First-principles data

Q: What does G0W0 from r2SCAN give for Ni3Ga3Al (R3m)?
A: The τe at 2 eV (G₀W₀) is 12.3 fs, the inelastic mean free path (IMFP) of 2 eV electrons from G₀W₀ is 9.6 nm, the inelastic mean free path (IMFP) of 5 eV electrons from G₀W₀ is 3.1 nm, the hot-hole lifetime at 2 eV (G0W0) is 7.5 fs and the inelastic scattering length of holes at 2 eV in the G0W0 approximation is 1.0 nm.

Q: What does DFT (r2SCAN) give for a Zn2TiGeN4(100) slab (Pc)?
A: The specific surface energy is 1.80 J/m².

Q: What does r2SCAN+rVV10 give for CdSnAsP (I212121)?
A: The G-modulus is 28 GPa and the Young's modulus E is 73 GPa.

Q: What does DFT (r2SCAN) give for Mg3TeSe2 (Cc)?
A: The high-frequency dielectric constant ε∞ (r2SCAN) is 4.54.

Q: What does DFT (r2SCAN) give for Ca3Ni2Ga3 (Cmcm)?
A: The density is 4.49 g/cm³, the formation energy ΔEcp relative to the most competing phases is 41 meV atom⁻¹, the cohesion energy is 3.46 eV per atom and the Fermi-level density of states is 0.47 per eV per atom.

Q: What does DFT (r2SCAN) give for TbCoIn5 (P4/mmm)?
A: The 300 K resistivity of 8-nm-wide square nanowires calculated with the r²SCAN functional is 26.1 μΩ-cm.

Q: What does r2SCAN+rVV10 give for a KSb3S5(010) slab (P21/c)?
A: The specific surface energy is 0.30 J/m².

Q: What does DFT (r2SCAN) give for a germanium(IV) sulfide(001) slab (P-4m2)?
A: The specific surface energy is 0.03 J/m².

Task: estimate the r2SCAN+rVV10 result for the (11-20) surface of Ba3P (P63/mcm).
Answer: vacuum work function 2.46 eV

Q: What does Boltzmann equation in r2SCAN+U give for copper(I) perrhenate (Cmcm) (temperature: 300)?
A: The r2SCAN+U BTE mode-averaged phonon linewidth normalized by frequency at 300 K is 15.88 %.

Q: What does r2SCAN+rVV10 give for Ir3OsP3Te3Se2 (R3)?
A: The heat of formation is -0.44 eV per atom.

Q: What does DFT (r2SCAN) give for La7Pt3 (P63mc)?
A: The atomic volume is 30.7 Å³ per atom.